* wurtzite AlN co-doped with 25% Mg and 25% Hf on the cation sublattice, with the dopants restricted to every other basal plane, stress-free conditions, Al<sub>24</sub>Mg<sub>12</sub>Hf<sub>12</sub>N<sub>48</sub> computational cell, concerted polarization reversal of the whole cell via the layered hexagonal geometry: r2SCAN+rVV10 mean travel of the anions relative to the cations 1.147 Å, effective charge of an anion over its travel -2.96 e
* polar o-HfO<sub>2</sub> with 6.25% of the cations replaced by Y and 1.56% of the O sites left vacant as compensation, (111) film, -3% biaxial strain, Hf<sub>30</sub>Y<sub>2</sub>O<sub>63</sub> SQS cell, homogeneous polarization switching via the tetragonal phase: r2SCAN+rVV10 mean travel of the anions relative to the cations 0.554 Å, effective charge of an anion over its travel -1.96 e
* polar o-HfO<sub>2</sub> with 6.25% of the cations replaced by Ag and 4.69% of the O sites left vacant as compensation, fully relaxed, one Hf<sub>30</sub>Ag<sub>2</sub>O<sub>61</sub> SQS, uniform shift-across (SA) switching path through Pbcm, O passing through the cation planes: r2SCAN+rVV10 mean travel of the anions relative to the cations 0.712 Å, effective charge of an anion over its travel -1.99 e
* polar o-ZrO<sub>2</sub> with 6.25% of the cations replaced by La and 1.56% of the O sites left vacant as compensation, 0% biaxially strained (111) film, disorder represented by a single Zr<sub>30</sub>La<sub>2</sub>O<sub>63</sub> SQS, concerted polarization flip via Pbcm as the oxygens pass between cations from one side of their plane to the other: r2SCAN+rVV10 mean travel of the anions relative to the cations 0.708 Å, effective charge of an anion over its travel -2.02 e
* polar orthorhombic (Pca21) HfO<sub>2</sub> with Al on 6.25% of the cation sites and Ta on 6.25% of the cation sites, (001) film, -2% biaxial strain, Hf<sub>28</sub>Al<sub>2</sub>Ta<sub>2</sub>O<sub>64</sub> SQS cell, homogeneous polarization switching via the tetragonal phase: r2SCAN+rVV10 mean travel of the anions relative to the cations 0.555 Å, effective charge of an anion over its travel -2.03 e
* polar orthorhombic ZrO<sub>2</sub> (S.G. 29, Pca21), 3.12% O site vacancies, uncompensated, (111) film, 0% biaxial strain, Zr<sub>32</sub>O<sub>62</sub> supercell, uniform switching with O crossing the cation planes via Pbcm: r2SCAN+rVV10 mean travel of the anions relative to the cations 0.693 Å, effective charge of an anion over its travel -2.02 e
* polar orthorhombic (Pca21) ZrO<sub>2</sub> with Sr on 3.12% of the cation sites and W on 3.12% of the cation sites, zero stress, single Zr<sub>30</sub>SrWO<sub>64</sub> SQS cell, homogeneous polarization switching with polar and spacer layers interchanged: r2SCAN+rVV10 mean travel of the anions relative to the cations 0.568 Å, effective charge of an anion over its travel -1.97 e
* polar o-HfO<sub>2</sub> with 6.25% of the cations replaced by Gd and 1.56% of the O sites left vacant as compensation, (001) film, -1% biaxial strain, Hf<sub>30</sub>Gd<sub>2</sub>O<sub>63</sub> SQS cell, homogeneous polarization switching via the tetragonal phase: r2SCAN+rVV10 (remark: the tetragonal structure is distorted) mean travel of the anions relative to the cations 0.548 Å, effective charge of an anion over its travel -1.98 e
* polar orthorhombic (Pca21) Hf<sub>0.5</sub>Zr<sub>0.5</sub>O<sub>2</sub> with Mg on 3.12% of the cation sites and Ta on 6.25% of the cation sites, σ = 0, Zr<sub>15</sub>Hf<sub>14</sub>Ta<sub>2</sub>MgO<sub>64</sub> SQS (one configuration), homogeneous P reversal through P4_2/nmc: r2SCAN+rVV10 mean travel of the anions relative to the cations 0.566 Å, effective charge of an anion over its travel -1.97 e
* Hf<sub>0.5</sub>Zr<sub>0.5</sub>O<sub>2</sub> (Pca2₁) doped with Sn at 6.25% of the cation sublattice, (111) film, +2% biaxial strain, Hf<sub>15</sub>Zr<sub>15</sub>Sn<sub>2</sub>O<sub>64</sub> SQS cell, homogeneous polarization switching via the tetragonal phase: r2SCAN+rVV10 mean travel of the anions relative to the cations 0.501 Å, effective charge of an anion over its travel -1.93 e
* Lu-doped wurtzite GaN with Lu on 33.3% of cation sites, (0001) film, -1% biaxial strain, Ga<sub>32</sub>Lu<sub>16</sub>N<sub>48</sub> SQS cell, homogeneous polarization switching via the h-BN-like structure: r2SCAN+rVV10 mean travel of the anions relative to the cations 1.246 Å, effective charge of an anion over its travel -2.97 e
* Hf<sub>0.5</sub>Zr<sub>0.5</sub>O<sub>2</sub> (Pca2₁) doped with Ce at 6.25% of the cation sublattice, (001) film, +3% biaxial strain, Hf<sub>15</sub>Zr<sub>15</sub>Ce<sub>2</sub>O<sub>64</sub> SQS cell, homogeneous polarization switching via the tetragonal phase: r2SCAN+rVV10 (remark: the tetragonal structure is no minimum here, so the path may pass by others) mean travel of the anions relative to the cations 0.474 Å, effective charge of an anion over its travel -1.81 e
* polar orthorhombic (Pca21) Hf<sub>0.5</sub>Zr<sub>0.5</sub>O<sub>2</sub> with La on 6.25% of the cation sites and Ta on 6.25% of the cation sites, -2% biaxially strained (001) film, disorder represented by a single Hf<sub>14</sub>Zr<sub>14</sub>La<sub>2</sub>Ta<sub>2</sub>O<sub>64</sub> SQS, concerted polarization flip via Pbcm as the oxygens pass between cations from one side of their plane to the other: r2SCAN+rVV10 mean travel of the anions relative to the cations 0.709 Å, effective charge of an anion over its travel -1.97 e
* ZrO<sub>2</sub> (Pca2₁) doped with Ce at 12.5% of the cation sublattice, (111) film, +2% biaxial strain, Zr<sub>28</sub>Ce<sub>4</sub>O<sub>64</sub> SQS cell, homogeneous polarization switching with polar and spacer layers interchanged: r2SCAN+rVV10 mean travel of the anions relative to the cations 0.481 Å, effective charge of an anion over its travel -1.94 e
* (Sr, Ge)-codoped w-AlN with Sr on 8.33% and Ge on 8.33% of cation sites, stress-free, single Al<sub>40</sub>Sr<sub>4</sub>Ge<sub>4</sub>N<sub>48</sub> special quasirandom structure, collective polarization reversal through the hexagonal-BN-like intermediate: r2SCAN+rVV10 mean travel of the anions relative to the cations 1.214 Å, effective charge of an anion over its travel -2.98 e
* Ca-doped wurtzite ZnS with Ca on 25% of cation sites, stress-free, single Zn<sub>36</sub>Ca<sub>12</sub>S<sub>48</sub> special quasirandom structure, collective polarization reversal through the hexagonal-BN-like intermediate: r2SCAN+rVV10 mean travel of the anions relative to the cations 1.431 Å, effective charge of an anion over its travel -2.00 e